DFT results

## In1 O4 Sr2 [I4/mmm]
AM05 results
electronic DOS in a window of about ±0.2 eV centered on the Fermi energy: 1.099 states/eV per atom

## Cu2 Ge1 S2 Se2 Zn1 [Fmm2]
r2SCAN results
mean atomic volume: 20.1 A^3/atom

## WCr2 [Fd-3m]
SevenNet-l3i5 (machine-learned potential) results
wavenumber of the lowest-lying optical phonon at the Brillouin zone centre (negative if imaginary): 70.62 cm⁻¹

## CdAl4As4Se [R3m]
r2SCAN results
remark: doubtful
lattice thermal conductivity κ<sub>L</sub> along c at room temperature: 5.024 W m⁻¹ K⁻¹

## O4 Si1 Ti1 [Pnc2]
HSE06 results
isotropic aggregate V<sub>S</sub>: 5.470 km s⁻¹
Debye temperature from elastic constants: 881.1 K

## Al2 Ir1 Pt1 [I-4m2]
LDA results
theoretical band gap: 0.00 eV

## Al2PAs [P-4m2], -1.2% uniaxial strain along [001]
r2SCAN results
theoretical band gap: 1.59 eV

## Nb2SiC [P63/mmc]
PBEsol results
wavenumber of the lowest-lying optical phonon at the Brillouin zone centre (negative if imaginary): 111.7 cm⁻¹
300 K lattice-scattering resistivity in the basal plane: 19.81 micro-ohm cm
c-axis electron-phonon resistivity at room temperature: 12.92 micro-ohm cm
electron-phonon interaction constant lambda: 0.368
electronic mean free path ℓ at room temperature: 9.058 nm

## In3B4P6As [R3m]
LDA results
remark: doubtful: it includes the strain energy of another functional's geometry
formation energy from the elements: 0.11 eV atom⁻¹

## Cu1 Ru1 Ti1 [I4mm]
PET-MAD-S 1.6 (machine-learned potential) results
B<sub>0</sub>: 161 GPa

## PdNiGe [P4/nmm], +0.5% uniaxial strain along [110]
HSE06 results
wavenumber of the lowest-lying optical phonon at the Brillouin zone centre (negative if imaginary): 104.4 cm⁻¹

## Ag1 Ni2 V1 [P4/mmm], same cell size and shape as VPd<sub>2</sub>Ag
r2SCAN results
electronic DOS in a window of about ±0.2 eV centered on the Fermi energy: 1.069 states/eV per atom
⟨v<sub>F</sub>⟩: 2.421 10⁵ m/s

## Cd2 Ge1 O6 Zn3 [R3]
PET-OMat-S (machine-learned potential) results
wavenumber of the lowest-lying optical phonon at the Brillouin zone centre (negative if imaginary): 65.36 cm⁻¹

## O3 Si1 Zn1 [R3c]
WC results
harmonic mean of the directional hole effective masses: 1.999 m_0

## Co1 La1 Y1 [Immm], P = 2 GPa
PET-OMat-S (machine-learned potential) results
remark: without LO-TO splitting
highest phonon wavenumber at q = 0 (without LO–TO splitting): 182 cm⁻¹

## wurtzite BP
HSE06 results
theoretical band gap: 1.67 eV
measured: BP (F-43m): band gap 2.0 eV (298 K)